DFT results

According to LAK ΔSCF on r2SCAN geometries, an In atom (with a share of the trapped electrons; neighbours O at 2.12, 2.19 and 2.29 Å; nearest metal Zn at 2.90 Å; 3.8 Å from the defect) at interstitial H (charge -1; as a hydroxyl; nearest metals Zn at 2.3 Å, Zn at 2.5 Å, In at 2.8 Å, Zn at 3.3 Å and In at 3.3 Å) in amorphous indium zinc oxide with an atomic In:Zn ratio of 1:1 (remark: not checked against measurements; a learned potential made the glass; it may ionize in a larger cell; metals trap two of the electrons, and in HSE06 such forms are almost never as stable as charge +1; without the cell's charged background, about 0.2 eV higher per unit of positive charge) has an In 3d core-level shift (CLS) from the mean In binding energy in the pristine film of -1.03 eV.